First-principles data

| Crystal | Symmetry | System | Functional | Remark | Result |
|---|---|---|---|---|---|
| NaCl-type mercury(II) selenide | - | - | HSE03 | - | density of states within about 0.4 eV of the Fermi energy 0.429 states/eV per atom; Γ-point frequency of the computational cell's topmost phonon branch 152.8 cm^-1 |
| Sr₃Ca₃CoCu₂Al₃ | Cm, No. 8 | - | SG4 | - | density of states within about 0.4 eV of the Fermi energy 0.888 states/eV per atom |
| V₆Mo₃MnCr₂ | Cmmm, No. 65 | - | DFT (PBEsol) | - | density of states within about 0.4 eV of the Fermi energy 0.763 states/eV per atom; Hill-averaged shear modulus G_H 83.93 GPa; Hill-averaged Young's modulus 225.8 GPa; Γ-point frequency of the computational cell's topmost phonon branch 337.9 cm^-1; alloy formation enthalpy from the P4/mmm parent compounds V₂MoCr and V₂MoMn -6.382 meV per atom; ν_VRH 0.345 |
| PtPdTe₃Se | Cm, No. 8 | - | optB88-vdW | - | density of states within about 0.4 eV of the Fermi energy 0.445 states/eV per atom |
| CrNb₂CN₂ | Immm, No. 71 | - | DFT (r2SCAN) | - | density of states within about 0.4 eV of the Fermi energy 0.401 states/eV per atom; largest single-site spin moment (m_max) 2.462 Bohr magnetons |
| Ba₄Mg₂AgAuSn₄ | Imm2, No. 44 | - | DFT (r2SCAN) | - | density of states within about 0.4 eV of the Fermi energy 0.738 states/eV per atom |
| Ti₂Mo₂S₅Te₃ | P3m1, No. 156 | uniaxial strain ∥ [11̄00]: +2.25% | MS-B86bl | - | density of states within about 0.4 eV of the Fermi energy 0.409 states/eV per atom |
| HfMoGe | Pnma, No. 62 | +1.5% [010] uniaxial strain, lateral dimensions fixed | r2SCAN+D3(BJ) | - | density of states within about 0.4 eV of the Fermi energy 0.413 states/eV per atom; E_strain 2.898 meV per atom; uniaxial stress (+ tensile, − compressive) 3.662 GPa |
| La₂SbTe | C2/m, No. 12 | - | N12 | - | density of states within about 0.4 eV of the Fermi energy 0.758 states/eV per atom |
| Pt₃Cu | P4/mmm, No. 123 | - | r2SCAN+SOC | - | density of states within about 0.4 eV of the Fermi energy 1.112 states/eV per atom |
| TaNb₂Mn₃Co₃Ga₃ | Imm2, No. 44 | - | SG4 | - | density of states within about 0.4 eV of the Fermi energy 0.551 states/eV per atom; alloy formation enthalpy from the F4̄3m parent compounds TaMnCoGa and NbMnCoGa -0.197 meV per atom |
| HfV₂Rh₉ | P3̄m1, No. 164 | +1.6% (0001) biaxial strain, out-of-plane dimension fixed | DFT (r2SCAN) | - | density of states within about 0.4 eV of the Fermi energy 0.719 states/eV per atom; E_strain 13.79 meV per atom; ⟨σ_∥⟩ (tension positive) 9.416 GPa |
| Hf₆MoWCo₄ | I4/mmm, No. 139 | - | MS2 | - | density of states within about 0.4 eV of the Fermi energy 0.843 states/eV per atom |
| YLu₃Zr₂P₆ | Amm2, No. 38 | - | LDA (VWN) | - | density of states within about 0.4 eV of the Fermi energy 0.277 states/eV per atom |
| ZnGaSnBi₃ | C2, No. 5 | - | DFT (PBEsol) | - | density of states within about 0.4 eV of the Fermi energy 0.189 states/eV per atom; Γ-point frequency of the computational cell's topmost phonon branch 175.4 cm^-1 |
| TaGa₂Al₃ | P4̄m2, No. 115 | - | DFT (PBEsol) | - | density of states within about 0.4 eV of the Fermi energy 0.410 states/eV per atom |
| Mo2Ru2CoIrSi6 | Fmm2 | +3.6% shear strain between [010] and [001] | hybrid DFT (HSE06) | - | density of states within about 0.4 eV of the Fermi energy 0.323 states/eV per atom; E_strain 2.362 meV per atom; shear stress σ_s 1.608 GPa |
| Mo₂WB₆ | R3̄m, No. 166 | - | DFT (PBEsol) | - | density of states within about 0.4 eV of the Fermi energy 0.399 states/eV per atom; Hill-averaged shear modulus G_H 148.1 GPa; Hill-averaged Young's modulus 384.0 GPa; ν_VRH 0.296; longitudinal wave speed c_L in a polycrystal 7.389 km/s; isotropic aggregate V_S 3.974 km/s |
| NiAl2 | Fm-3m | - | MS-PBEl | - | density of states within about 0.4 eV of the Fermi energy 0.443 states/eV per atom |
| AgPd | P4/nmm | 2 + 2 superlattice | DFT (PBEsol) | - | density of states within about 0.4 eV of the Fermi energy 0.773 states/eV per atom; Drude plasma energy ħω_p averaged over directions 6.136 eV; Drude ħω_p (ab-plane component) 6.361 eV; Drude plasma energy ħω_p along the c axis 5.658 eV; bulk resistivity × MFP, directional mean 9.286 10⁻¹⁶ Ω m²; (ρλ)_ab 8.212 10⁻¹⁶ Ω m² |
| chromium diselenide (CrSe₂) | Pa3̄, No. 205 | - | hybrid DFT (HSE06) | - | density of states within about 0.4 eV of the Fermi energy 0.239 states/eV per atom; spin polarization near the Fermi level 57.44 %; largest single-site spin moment (m_max) 2.980 Bohr magnetons |
| La₂YFe₃Si₆ | C2/m, No. 12 | - | DFT (PBEsol) | - | density of states within about 0.4 eV of the Fermi energy 0.738 states/eV per atom; Hill-averaged shear modulus G_H 58.90 GPa; Hill-averaged Young's modulus 153.4 GPa; Γ-point frequency of the computational cell's topmost phonon branch 387.8 cm^-1; alloy formation enthalpy from the R3̄m parent compounds LaFeSi₂ and YFeSi₂ 12.20 meV per atom; ν_VRH 0.302 |
| Ni₆BiSb | Cmmm, No. 65 | - | hybrid DFT (HSE06) | doubtful: it relaxed to a cell whose proportions differ from the given one's by over 8% | density of states within about 0.4 eV of the Fermi energy 0.483 states/eV per atom; Γ-point frequency of the computational cell's topmost phonon branch 246.4 cm^-1; alloy formation enthalpy from the I4/mmm parent compounds Ni₃Sb and Ni₃Bi 2.198 meV per atom |
| WCuAl | P4/nmm | - | DFT (PBEsol) | - | density of states within about 0.4 eV of the Fermi energy 0.426 states/eV per atom; Γ-point frequency of the computational cell's topmost phonon branch 308.9 cm^-1 |
| Ag₂CuSnS₄ | Fmm2, No. 42 | - | hybrid DFT (HSE06) | - | density of states within about 0.4 eV of the Fermi energy 0.471 states/eV per atom; Hill-averaged shear modulus G_H 16.68 GPa; Hill-averaged Young's modulus 45.83 GPa; Γ-point frequency of the computational cell's topmost phonon branch 329.2 cm^-1; ν_VRH 0.374; longitudinal wave speed c_L in a polycrystal 4.115 km/s |
| Sr₆Ag₃AlSn₂ | C2, No. 5 | uniaxial strain ∥ [001]: +1% | AM05 | - | density of states within about 0.4 eV of the Fermi energy 0.721 states/eV per atom |
| iron monosulfide (FeS) | P4/nmm, No. 129 | - | PBEsol+SOC | - | density of states within about 0.4 eV of the Fermi energy 0.667 states/eV per atom |
| Sc₄Au₄Cu₃Ag | I4mm, No. 107 | - | r2SCAN+SOC | - | density of states within about 0.4 eV of the Fermi energy 0.330 states/eV per atom; alloy formation enthalpy from the P4/mmm parent compounds ScAuAg and ScAuCu 9.350 meV per atom |
| Ti₁₀CdIn | C2/m, No. 12 | -3% [100] uniaxial strain, lateral dimensions fixed | HSE12 | - | density of states within about 0.4 eV of the Fermi energy 0.627 states/eV per atom |
| Au₂Cu | C2/m, No. 12 | - | PBEsol+SOC | - | density of states within about 0.4 eV of the Fermi energy 0.314 states/eV per atom |
| ZnCd₃Zr₄Bi₄ | I4mm, No. 107 | - | BEEF-vdW | - | density of states within about 0.4 eV of the Fermi energy 0.535 states/eV per atom |
| Co₂TaSi₂ | Fmmm, No. 69 | - | DFT (r2SCAN) | - | density of states within about 0.4 eV of the Fermi energy 0.468 states/eV per atom; Γ-point frequency of the computational cell's topmost phonon branch 578.7 cm^-1 |